First-principles data

- antipolar orthorhombic (Pbca) Hf0.5Zr0.5O2 with Al on 12.5% of the cation sites and Mo on 6.25% of the cation sites, stress-free, one quasi-random Hf13Zr13Al4Mo2O64 cell: HSE06 on r²SCAN+rVV10 geometries (remark: not checked against measurements) highest occupied state relative to that of the ferroelectric Pca2_1 phase (anion alignment) 0.04 eV, conduction-band offset relative to the polar Pca21 phase (anion-aligned) 0.09 eV
- ZrO2 in the tetragonal P42/nmc phase with 6.25% calcium and 12.5% niobium substitution on the cation sublattice, no applied stress, one SQS realization with cell contents Zr26Nb4Ca2O64: HSE06 on r²SCAN+rVV10 geometries (remark: not checked against measurements) highest occupied state relative to that of the ferroelectric Pca2_1 phase (anion alignment) -0.04 eV, conduction-band offset relative to the polar Pca21 phase (anion-aligned) 0.00 eV